Crystal	Symmetry	Functional	E_f [eV/atom]
HfTi2N2	Immm, #71	r²SCAN	-1.68